First-principles data

According to r²SCAN+rVV10, SnAsBr (I41/a) has a shear modulus of 8 GPa and a Young's modulus of 20 GPa.

At the r²SCAN level, Ac2Sn2O7 (Fd-3m) shows a shear modulus of 77 GPa and a Young's modulus of 199 GPa.

According to r²SCAN+rVV10, Cs2Y10Ta2O21 (P21/m) has a shear modulus of 61 GPa and a Young's modulus of 156 GPa.

At the r²SCAN level, Na2Ca(O2)2 (I-42d) shows a shear modulus of 31 GPa and a Young's modulus of 80 GPa.

At the r²SCAN level, FeB3 (Pmm2) shows a shear modulus of 207 GPa and a Young's modulus of 498 GPa.

According to r²SCAN+rVV10, Rb2Mo3Tc3Sb3Se3 (P-6) has a shear modulus of 18 GPa and a Young's modulus of 45 GPa.

At the r²SCAN+rVV10 level, Na2Ba3O4 (R-3m) shows a shear modulus of 37 GPa and a Young's modulus of 95 GPa.

At the r²SCAN level, Bi8Sc7Ir(BO3)16 (R-3) shows a shear modulus of 63 GPa and a Young's modulus of 167 GPa.

According to r²SCAN+U, Ca8La8MnFe8Ta7O48 (P1) has a shear modulus of 63 GPa and a Young's modulus of 166 GPa.

At the r²SCAN level, SrHgTe2 (Pnnm) shows a shear modulus of 10 GPa and a Young's modulus of 25 GPa.

According to r²SCAN, FePtSi (Pnma) has a shear modulus of 59 GPa and a Young's modulus of 157 GPa.

At the r²SCAN+U level, RhTaVO6 (P42nm) shows a shear modulus of 105 GPa and a Young's modulus of 277 GPa.